{"compound": "WSnO4", "space_group": "P2/c", "method": "r2SCAN with spin–orbit coupling", "valence spin splitting [meV]": 0.00, "valence spin splitting coefficient α [eV Å]": 0.00, "conduction spin splitting [meV]": 0.00, "conduction spin splitting coefficient α [eV Å]": 0.00}
{"compound": "HgCdO2", "space_group": "R-3m", "method": "r2SCAN with spin–orbit coupling", "valence spin splitting [meV]": 0.00, "valence spin splitting coefficient α [eV Å]": 0.00, "conduction spin splitting [meV]": 0.00, "conduction spin splitting coefficient α [eV Å]": 0.00}
{"compound": "ScHgCsF6", "space_group": "P312", "method": "r2SCAN with spin–orbit coupling", "valence spin splitting [meV]": 17, "valence spin splitting coefficient α [eV Å]": 0.06, "conduction spin splitting [meV]": 0.00}
{"compound": "PdZnF4", "space_group": "I-4", "method": "r2SCAN with spin–orbit coupling", "valence spin splitting [meV]": 4, "conduction spin splitting [meV]": 0.00}
{"compound": "PtC4N2H16Cl6", "space_group": "Immm", "method": "r2SCAN with spin–orbit coupling", "valence spin splitting [meV]": 0.00, "valence spin splitting coefficient α [eV Å]": 0.00, "conduction spin splitting [meV]": 0.00, "conduction spin splitting coefficient α [eV Å]": 0.00}
{"compound": "LiGe2O6As", "space_group": "C2/c", "method": "r2SCAN with spin–orbit coupling", "valence spin splitting [meV]": 0.00, "valence spin splitting coefficient α [eV Å]": 0.00, "conduction spin splitting [meV]": 0.00, "conduction spin splitting coefficient α [eV Å]": 0.00}
{"compound": "Cs5I3Br2", "space_group": "C2/m", "method": "r2SCAN with spin–orbit coupling", "valence spin splitting [meV]": 0.00, "valence spin splitting coefficient α [eV Å]": 0.00, "conduction spin splitting [meV]": 0.00, "conduction spin splitting coefficient α [eV Å]": 0.00}
{"compound": "AcTlK2O4", "space_group": "P2/m", "method": "r2SCAN with spin–orbit coupling", "valence spin splitting [meV]": 0.00, "valence spin splitting coefficient α [eV Å]": 0.00, "conduction spin splitting [meV]": 0.00, "conduction spin splitting coefficient α [eV Å]": 0.00}
{"compound": "SrAg2K2Cl6", "space_group": "C2/m", "method": "r2SCAN with spin–orbit coupling", "valence spin splitting [meV]": 0.00, "valence spin splitting coefficient α [eV Å]": 0.00, "conduction spin splitting [meV]": 0.00, "conduction spin splitting coefficient α [eV Å]": 0.00}
{"compound": "InScPbBr6", "space_group": "P312", "method": "r2SCAN with spin–orbit coupling", "valence spin splitting [meV]": 82, "conduction spin splitting [meV]": 79}
{"compound": "Cs2CaBr4", "space_group": "I4/mmm", "method": "r2SCAN with spin–orbit coupling", "valence spin splitting [meV]": 0.00, "valence spin splitting coefficient α [eV Å]": 0.00, "conduction spin splitting [meV]": 0.00, "conduction spin splitting coefficient α [eV Å]": 0.00}
{"compound": "ZnZrS3O12", "space_group": "R3c", "method": "r2SCAN with spin–orbit coupling", "valence spin splitting [meV]": 0.00, "conduction spin splitting [meV]": 1}
{"compound": "HgAsP", "space_group": "P1", "method": "r2SCAN with spin–orbit coupling", "valence spin splitting [meV]": 110, "conduction spin splitting [meV]": 39, "conduction spin splitting coefficient α [eV Å]": 0.27}
{"compound": "C6H4N2S2", "space_group": "P21/c", "method": "r2SCAN with spin–orbit coupling", "valence spin splitting [meV]": 0.00, "valence spin splitting coefficient α [eV Å]": 0.00, "conduction spin splitting [meV]": 0.00, "conduction spin splitting coefficient α [eV Å]": 0.00}
{"compound": "SrCa2P2O8", "space_group": "R-3m", "method": "r2SCAN with spin–orbit coupling", "valence spin splitting [meV]": 0.00, "valence spin splitting coefficient α [eV Å]": 0.00, "conduction spin splitting [meV]": 0.00, "conduction spin splitting coefficient α [eV Å]": 0.00}
{"compound": "PaYSr2P4", "space_group": "P2/m", "method": "r2SCAN with spin–orbit coupling", "valence spin splitting [meV]": 0.00, "valence spin splitting coefficient α [eV Å]": 0.00, "conduction spin splitting [meV]": 0.00, "conduction spin splitting coefficient α [eV Å]": 0.00}